First-principles data

With revPBE, we obtain for L12 ScAl$_3$ (-1.5% biaxial strain in the (110) plane) a DOS within ~0.2 eV of E$_F$ of 0.335 states/eV per atom, an average Fermi velocity of 6.994 10⁵ m/s, a strain energy of 4.653 meV/atom and an average of the two in-plane principal stresses (tension taken as positive) of -3.081 GPa. With PBEsol, we obtain for B2 CaCd (space group Pm-3m, No. 221) a DOS within ~0.2 eV of E$_F$ of 0.640 states/eV per atom, an average Fermi velocity of 7.046 10⁵ m/s, a direction-averaged Drude plasma frequency of 6.155 eV and a direction-averaged ρλ of 10.64 10⁻¹⁶ Ω m². Calculations on gray tin (Sn) (+0.5% biaxial strain in the (001) plane) with PBEsol+D3(BJ) yield a DOS within ~0.2 eV of E$_F$ of 0.068 states/eV per atom. Calculations on Ga3 Rh1 (space group Pm-3m, No. 221) with PBE yield a DOS within ~0.2 eV of E$_F$ of 0.592 states/eV per atom. Calculations on Ge1 Sn2 (space group Fm-3m, No. 225) with MS2 yield a DOS within ~0.2 eV of E$_F$ of 0.398 states/eV per atom and an average Fermi velocity of 10.11 10⁵ m/s. Calculations on sudburyite (PdSb) (space group P63/mmc) (+3% biaxial strain in the (0001) plane) with PBE+rVV10L yield a DOS within ~0.2 eV of E$_F$ of 0.533 states/eV per atom, an average Fermi velocity of 7.277 10⁵ m/s, a strain energy of 17.95 meV/atom and an average of the two in-plane principal stresses (tension taken as positive) of 4.414 GPa. With r2SCAN+SOC, we obtain for L21 MgNi$_2$Sb a DOS within ~0.2 eV of E$_F$ of 0.399 states/eV per atom and an average Fermi velocity of 6.522 10⁵ m/s. With PBEsol, we obtain for ZrMoSi2 (space group R-3m) a DOS within ~0.2 eV of E$_F$ of 0.633 states/eV per atom, an average Fermi velocity of 3.489 10⁵ m/s, a Voigt–Reuss–Hill shear modulus of 43.33 GPa, an isotropic Young's modulus in the Voigt–Reuss–Hill (VRH) scheme of 118.6 GPa, a second-order elastic constant C$_{11}$ of 219.1 GPa and a second-order elastic constant C$_{12}$ of 101.9 GPa. With PBE, we obtain for Mo3 Ta2 (space group R-3m, No. 166) a DOS within ~0.2 eV of E$_F$ of 0.479 states/eV per atom. Calculations on Hf1 N2 W1 (space group P-6m2, No. 187) with PBE yield a DOS within ~0.2 eV of E$_F$ of 0.155 states/eV per atom and an average Fermi velocity of 2.616 10⁵ m/s. With PBE, we obtain for Au1 Ge1 Sc1 (space group P6$_3$mc, No. 186) (remark: doubtful) a DOS within ~0.2 eV of E$_F$ of 0.181 states/eV per atom. With PBE, we obtain for TaWCo6 (space group P-6m2) a DOS within ~0.2 eV of E$_F$ of 1.019 states/eV per atom. With LDA, we obtain for Tl (space group P6$_3$/mmc, No. 194) a DOS within ~0.2 eV of E$_F$ of 0.402 states/eV per atom and an average Fermi velocity of 11.88 10⁵ m/s. Calculations on Ag (space group Fm-3m, No. 225) with LDA yield a DOS within ~0.2 eV of E$_F$ of 0.263 states/eV per atom, an average Fermi velocity of 14.19 10⁵ m/s, a direction-averaged Drude plasma frequency of 9.213 eV, a direction-averaged ρλ of 8.325 10⁻¹⁶ Ω m², a Voigt–Reuss–Hill shear modulus of 39.64 GPa and an isotropic Young's modulus in the Voigt–Reuss–Hill (VRH) scheme of 108.5 GPa. When it is measured, the plasma energy is 9 eV (approximate, Drude plasma energy), the shear modulus is 28 GPa (single crystal) and the Young's modulus is 80 GPa (fcc). Calculations on L12 ZnPt$_3$ with PBEsol (remark: doubtful) yield a DOS within ~0.2 eV of E$_F$ of 0.899 states/eV per atom and an average Fermi velocity of 4.068 10⁵ m/s. With PBE, we obtain for bcc Na (+0.5% biaxial strain in the (110) plane) a DOS within ~0.2 eV of E$_F$ of 0.457 states/eV per atom, an average Fermi velocity of 10.73 10⁵ m/s, a direction-averaged Drude plasma frequency of 6.019 eV and a direction-averaged ρλ of 14.04 10⁻¹⁶ Ω m². Experiment gives unstrained Na (bcc, Im-3m) a plasma energy of 5.71 eV (optical).